Calculated properties

We ran r²SCAN+rVV10 on the reaction O(surface) + 2 HF(g) → 2 F(surface) + H2O(g) on initially bare m-HfO$_2$($\bar{1}$11) after substitution of 1.5 O/nm² by 2 F per O removed (cell area 1.31 nm²) (remark: not checked against measurements) and found that its integral reaction energy at this coverage, averaged from zero coverage is -2.63 eV and its mean energy of reaction for raising the coverage from 0.8 per nm² to this value is -2.56 eV.
We ran rev-vdW-DF2//r²SCAN+rVV10 on the reaction HCl(g) → Cl(surface) + 1/2 H2(g) on initially bare Cu(111), after adsorbing 1.5 Cl per nm² (0.66 nm² cell) (remark: r2SCAN+rVV10 missed its lab check) and found that its integral reaction energy at this coverage, averaged from zero coverage is -1.05 eV.
We ran RPBE//r²SCAN+rVV10 on the reaction 1/2 H2(g) → H(surface) on Si(110), each top Si atom capped by one H, after adsorption of 9.6 H nm⁻² (cell area 1.25 nm²) (remark: r2SCAN+rVV10 missed its lab check on metals; a rebuilt layer, which a real surface needn't reach) and found that its integral reaction energy at this coverage, averaged from zero coverage is 0.12 eV and its mean energy of reaction for raising the coverage from 6.4 per nm² to this value is 0.20 eV.
We ran (RPA+rSE)@PBEsol//r²SCAN+rVV10 on the reaction 1/2 F2(g) → F(surface) on initially bare Si0.5Ge0.5(100), with buckled dimers (p(2×2)), after adsorbing 3.3 F per nm² (cell area 1.23 nm²) (remark: r2SCAN+rVV10 missed its lab check on metals; one random arrangement of the alloy) and found that its integral reaction energy at this coverage, averaged from zero coverage is -4.62 eV.